Li3Pd2 in R-3m by r²SCAN → cell volume per atom 14.7 Å³ per atom
NaLaGe2Se4 in Cm by r²SCAN → cell volume per atom 26.7 Å³ per atom